DFT results

Compound, System, Functional, Remark, "log₁₀ k_ub (s⁻¹), upper bound at T = 300 °C and p(N2) = 100 Pa"
the gas-phase reaction Ni(dmap)2 → Ni(dmap) + dmap, dmap: 1-dimethylamino-2-propoxide, a collision-limit estimate on ωB97M(2)//PBE0-D3(BJ) with Lindemann falloff, not checked against measurements; a ground state's spin is unsure, -20.4
gas-phase reaction Al(CH3)2Cp → Al(CH3)2 + Cp, -, a collision-limit estimate on PBE0-D3(BJ) with Lindemann falloff, not checked against measurements, -10.1
gas-phase reaction AlH(CH3)2 → AlH(CH3) + CH3, -, a collision-limit estimate on ωB97M-V//PBE0-D3(BJ) with Lindemann falloff, not checked against measurements, -14.5
the gas-phase reaction NbBr3 → NbBr2 + Br, -, a collision-limit estimate on ωB97M(2)//PBE0-D3(BJ) with Lindemann falloff, not checked against measurements, -18.4